Simulation summary

Compound & Space group & Method & Result \\
\hline
La6Ru3Ag & P21/m & r2SCAN & volume 29.2 A^3/atom \\
trigonal Br₆CeNaRb & P-31c & r2SCAN+rVV10 & volume 37.5 A^3/atom \\
trigonal C₂HfTi₃ & P-3m1 & r2SCAN & N(EF) with SOC 0.66 per eV per atom; E_coh (SOC) 6.56 eV per atom \\
monoclinic Np₂PbRb₂Se₆ & C2/m & r2SCAN+rVV10 & mean Bader basin volume V_Bader of Rb 29.5 Å³; mean Bader basin volume V_Bader of Pb 26.3 Å³; mean Bader basin volume V_Bader of Np 20.5 Å³; mean Bader basin volume V_Bader of Se 38.4 Å³ \\
tetragonal Ba₂Bi₂Mn₃O₂ & I4/mmm & r2SCAN + spin-orbit coupling & MAE per unit volume 2.35 MJ/m³; E_MAE 1.0 meV per magnetic atom \\
hexagonal Dy₂Zn₁₇ & P6₃/mmc & r2SCAN & DOS at EF 0.23 per eV per atom \\
monoclinic Au₂P₂Rb₂S₆ & C2/m & r2SCAN+rVV10 & per-atom electron population of the occupied Rb(4p) states 6.0; band center ε_4p − E_VBM of occupied Rb states -9.99 eV; per-atom electron population of the occupied Au(5d) states 9.6; band center ε_5d − E_VBM of occupied Au states -2.95 eV; per-atom electron population of the occupied P(3p) states 2.9; per-atom electron population of the occupied S(3p) states 4.6 \\
orthorhombic BaCuIn & Pnma & r2SCAN & E_form -0.28 eV per atom \\
triclinic C₁₆H₁₈AuCl₂NO₂ & P-1 & r2SCAN+rVV10 & mean Bader basin volume V_Bader of N 11.6 Å³; mean Bader basin volume V_Bader of H 6.5 Å³; mean Bader basin volume V_Bader of Au 20.6 Å³; mean Bader basin volume V_Bader of C 9.8 Å³; mean Bader basin volume V_Bader of O 16.2 Å³; mean Bader basin volume V_Bader of Cl 30.4 Å³ \\
orthorhombic HfIr & Cmcm & r2SCAN & Hf 5d partial density of states at the Fermi level per eV per Hf atom 0.21; Ir 5d partial density of states at the Fermi level per eV per Ir atom 0.24 \\
tetragonal CdCs₂F₆Pd & I4/mmm & r2SCAN & calculated minimum direct band gap 1.65 eV \\
monoclinic BrCl₃Cu₂ & C2/m & r2SCAN+rVV10 & electron effective mass 2.60 m_0 \\
monoclinic BaNpO₂(PO₄)·H₂O & P2₁/c & r2SCAN & H–O nearest-neighbor distance 0.97 Å; P–O nearest-neighbor distance 1.52 Å; Np–O nearest-neighbor distance 1.86 Å; Ba–O nearest-neighbor distance 2.74 Å \\
cubic AuPdScZr & F-43m & r2SCAN & Sc 3d partial density of states at the Fermi level per eV per Sc atom 0.95; Zr 4d partial density of states at the Fermi level per eV per Zr atom 1.50; Pd 4d partial density of states at the Fermi level per eV per Pd atom 0.26; Au 5d partial density of states at the Fermi level per eV per Au atom 0.13 \\
triclinic Br₆KMnNa₂ & P1 & r2SCAN+U+rVV10 & distance to the convex hull 95 meV per atom; density ρ 3.43 g/cm3 \\
trigonal STeTi & P3m1 & r2SCAN+rVV10 & stiffness coefficient c11 103 GPa; stiffness coefficient c12 25.7 GPa; stiffness coefficient c13 10.3 GPa; stiffness coefficient c33 38.5 GPa; stiffness coefficient c44 11.4 GPa; stiffness coefficient c14 -3.7 GPa \\